1. platinum gallium silicide Pt4GaSi (space group P4/mmm): HSE lowest zone-center optical phonon frequency (negative if imaginary) 93.44 1/cm